We ran MACE-MPA-0+D3(BJ) (machine-learned potential) on a neutral Ge vacancy (6-fold site) in Ge2SiN4 (R3m) (28-atom cell, from the pure elements) and found that its formation energy is 7.07 eV.
We ran LDA on a neutral missing Zn atom in GeN2Zn (R-3m) (supercell size: 28 atoms, reference: pure elements) (remark: doubtful: it includes the strain energy of another functional's geometry) and found that its formation energy is 2.34 eV.
When a neutral missing Ti atom in C2TaTi (R-3m) (supercell size: 32 atoms, reference: pure elements) is calculated with PET-OMat-S (machine-learned potential), the formation energy is 6.76 eV.
When neutral antisite Mo on the Ta sublattice (site 2 of 3) in MoN6Ta5 (P-31m) (supercell size: 36 atoms, reference: pure elements) is calculated with GGA-PBE, the formation energy is 0.99 eV.
When a neutral missing Al atom in AlFe3 (Fm-3m) (32-atom simulation cell, Al-rich chemical potentials) is calculated with MACE-MPA-0 (machine-learned potential), the formation energy is 2.80 eV.
We ran MACE-MPA-0 (machine-learned potential) on a neutral O interstitial in GeSi5N8 (I-4) (28-atom cell, from the pure elements) and found that its formation energy is 2.05 eV.
When a neutral missing S atom in S3SeZn4 (P-43m) (supercell size: 32 atoms, reference: pure elements) is calculated with r²SCAN, the formation energy is 4.25 eV.
We ran LDA on a neutral missing Mg atom in antifluorite Mg2Sn (24-atom simulation cell, Mg-rich chemical potentials) and found that its formation energy is 1.29 eV.
We ran GGA-PBEsol on a neutral C-on-Pb antisite (next to 2 C) in Pb4C3Ge (P-4m2) (32-atom cell, from the pure elements) and found that its formation energy is -1.44 eV.
We ran PBE+D3 on a neutral missing In atom in InLi4Na2Sb (R-3m) (supercell size: 32 atoms, reference: pure elements) (remark: doubtful: it includes the strain energy of another functional's geometry) and found that its formation energy is 1.44 eV.
We ran MACE-MPA-0 (machine-learned potential) on a neutral missing S atom (site 2 of 3) in S3Te5W4 (P3m1) (supercell size: 48 atoms, reference: pure elements) (remark: doubtful: it includes the strain energy of another functional's geometry) and found that its formation energy is 3.45 eV.
We ran r²SCAN on a neutral missing Hg atom (site 5 of 6) in Hg6Se5Te (P3m1) (supercell size: 36 atoms, reference: pure elements) and found that its formation energy is 2.18 eV.
When neutral H in an interstitial position in face-centered cubic Pd (supercell size: 27 atoms, reference: pure elements) is calculated with GGA-PBEsol, the formation energy is -0.29 eV.
When a neutral missing Sb atom (site 2 of 2) in Bi2S3Sb2Te3 (Cm) (supercell size: 30 atoms, reference: pure elements) is calculated with r²SCAN (remark: doubtful: it includes the strain energy of another functional's geometry), the formation energy is 2.00 eV.
When neutral antisite B on the Ru sublattice (site 2 of 2) in B8OsRu3 (Amm2) (supercell size: 36 atoms, reference: pure elements) is calculated with LDA, the formation energy is 4.28 eV.
We ran PET-OMAD-S (machine-learned potential) on a neutral missing W atom in TaTe4W (P-6m2) (supercell size: 24 atoms, reference: pure elements) (remark: doubtful: it includes the strain energy of another functional's geometry) and found that its formation energy is 2.26 eV.
We ran SevenNet-l3i5 (machine-learned potential) on a neutral missing O atom (next to 2 Al and 1 Ge) in Al2Ga2GeO8 (C2/m) (supercell size: 39 atoms, reference: pure elements) and found that its formation energy is 5.05 eV.
We ran LDA on a neutral missing O atom (site 2 of 6) in NbO8Zr3 (Pmm2) (supercell size: 24 atoms, reference: pure elements) and found that its formation energy is 5.82 eV.
We ran GGA-PBE on a neutral missing Se atom (site 2 of 2) in SSe2Zn3 (P3m1) (supercell size: 24 atoms, reference: pure elements) and found that its formation energy is 3.31 eV.
When a neutral Se vacancy (site 2 of 4) in SnGe5Se6 (Pm) (24-atom cell, from the pure elements) is calculated with LDA (remark: doubtful: it includes the strain energy of another functional's geometry), the formation energy is 2.40 eV.
We ran GGA-PBE on a neutral Se vacancy in Hg2SSe (P3m1) (under -3% of biaxial strain in the (0001) plane, 36-atom cell, from the pure elements) (remark: doubtful) and found that its formation energy is 0.89 eV.
We ran PET-OMat-S (machine-learned potential) on a neutral Al-on-Mo antisite (site 1 of 2) in Mo3Fe3Al2C2 (P-4m2) (30-atom cell, from the pure elements) and found that its formation energy is 0.17 eV.
When a neutral missing Al atom (site 1 of 4) in Al4AsGaP4 (Cm) (supercell size: 30 atoms, reference: pure elements) is calculated with GGA-PBE, the formation energy is 4.96 eV.
When a neutral missing Al atom (6-fold site) in Al3Pt2 (P-3m1) (30-atom simulation cell, Pt-rich chemical potentials) is calculated with GGA-PBEsol, the formation energy is 0.80 eV.
When neutral antisite P on the Sb sublattice in In4P3Sb (I-42m) (supercell size: 32 atoms, reference: pure elements) is calculated with GGA-PBEsol, the formation energy is -0.32 eV.
We ran r2SCAN+rVV10 on a neutral missing Mo atom in MoSe4W (P-6m2) (24-atom supercell at +0.75% equibiaxial strain parallel to (0001), pure elements as reservoirs) (remark: doubtful: it includes the strain energy of another functional's geometry) and found that its formation energy is 5.59 eV.
When a neutral missing Mg atom (3-fold site) in AsBiLi2Mg2 (Pmm2) (supercell size: 36 atoms, reference: pure elements) is calculated with PBE+D3(BJ) (remark: doubtful: it includes the strain energy of another functional's geometry), the formation energy is 1.62 eV.
We ran PBE+D3 on a neutral missing Ge atom (4-fold site) in gamma-Ge3N4 (Fd-3m) (28-atom simulation cell, Ge-rich chemical potentials) (remark: doubtful: it includes the strain energy of another functional's geometry) and found that its formation energy is 8.36 eV.
When a neutral Y-on-Sc antisite (site 2 of 3) in YSc3InN5 (R3m) (30-atom cell, from the pure elements) is calculated with PET-OMAD-S (machine-learned potential), the formation energy is 0.55 eV.
We ran GGA-PBE on a neutral Ni vacancy (site 4 of 4) in Pt3Ni5Si8 (Cm) (32-atom cell, from the pure elements) and found that its formation energy is 1.48 eV.
When a neutral missing Hf atom (next to 2 C and 4 N) in CHf5N4 (I4/m) (supercell size: 30 atoms, reference: pure elements) is calculated with LDA (remark: doubtful: it includes the strain energy of another functional's geometry), the formation energy is 4.30 eV.
When a neutral single vacancy (site 2 of 3) in open-framework Si (Si24) (supercell size: 60 atoms, reference: pure elements) is calculated with MACE-MPA-0 (machine-learned potential), the formation energy is 2.58 eV.